DFT results

Formula & Symmetry & Case & Functional & Remark & Result \\
\hline
ordered Sn$_{0.3125}$Ge$_{0.25}$Si$_{0.4375}$ & Pm & - & HSE06 hybrid DFT & - & computed energy of the lowest unoccupied state relative to the highest occupied state 0.000 eV \\
(10$\bar{1}$0)-oriented As2 Hf6 V1 surface & P$\bar{6}$2m & 12.7 Å thick film & r2SCAN meta-GGA & - & work function φ 3.68 eV \\
Au2ZnAt4 & P-42m & Cu substituting for Zn, 1 in 4 & r2SCAN meta-GGA & - & computed largest eigenvalue gap in the neighborhood of the Fermi level 0.469 eV; computed energy of the lowest unoccupied state relative to the highest occupied state 0.000 eV \\
(001)-oriented FeB-type HfSi surface & - & 7.8 Å thick film & rev-vdW-DF2 & doubtful: it includes the strain energy of another functional's geometry & E$_{surf}$ 2.60 J m⁻² \\
(100)-oriented Pt4 Ta1 surface & I4/m & 12.5 Å thick film & HSE06 hybrid DFT & doubtful: it includes the strain energy of another functional's geometry & E$_{surf}$ 2.28 J m⁻² \\
Co4 Cu1 Fe1 Pt6 & Pmm2 & - & HISS & doubtful: the cell isn't fully relaxed & net magnetization 1.23 Bohr magnetons per atom \\
Au1 Ba1 Mg2 Zn1 & I4mm & neutral magnesium vacancy defect, 25 atoms per supercell & r2SCAN meta-GGA & - & avg. 1NN radial relaxation around the defect (+ outward, − inward) 0.073 Å; greatest distance moved by any host atom 0.165 Å \\
Ti2GaN & P63/mmc & - & optPBE-vdW & - & electronic density of states near the Fermi level (within about 0.4 eV) 0.463 states/eV per atom \\
Cu2HfS3 & P21/m & - & DFT-LDA & doubtful: it includes the strain energy of another functional's geometry & formation energy -0.99 eV/atom \\
As6 Mg4 Rh7 & Im$\bar{3}$m & neutral rhodium vacancy defect (4-fold site), 34 atoms per supercell & r2SCAN meta-GGA & - & electronic density of states near the Fermi level (within about 0.4 eV) 0.342 states/eV per atom \\
Cl6 O1 Sr4 & P6$_{3}$mc & lead on the strontium site (10-fold site), 1 of 16 replaced & HSE06 hybrid DFT & - & computed largest eigenvalue gap in the neighborhood of the Fermi level 5.182 eV; computed energy of the lowest unoccupied state relative to the highest occupied state 5.182 eV \\
Au2Ag3 & C2/m & neutral Ag vacancy (site 2 of 2), 30-atom cell & r2SCAN meta-GGA & - & avg. 1NN radial relaxation around the defect (+ outward, − inward) -0.039 Å; greatest distance moved by any host atom 0.089 Å \\
Ba2 N3 P1 & Cmcm & - & SCAN & - & hole conductivity effective mass (directional harmonic mean) 1.132 m₀ \\
ordered Be$_{2}$Hf$_{0.75}$Zr$_{0.25}$ & Fmmm & - & GGA-PBEsol & - & speed of sound (longitudinal, polycrystalline) 5.991 km s⁻¹; aggregate shear-wave velocity V$_{S}$ 3.731 km s⁻¹; Debye temperature (elastic) 521.2 K \\
Pt2 S1 Se5 Ti1 & P3m1 & antimony on the sulfur site, 1 of 4 replaced & r2SCAN+D3(BJ) & - & substitutional energy 0.51 eV \\
RhAl4Ge & I41/amd & (110) surface, 6.3 Å film & GGA-PBEsol & - & work function φ 4.54 eV \\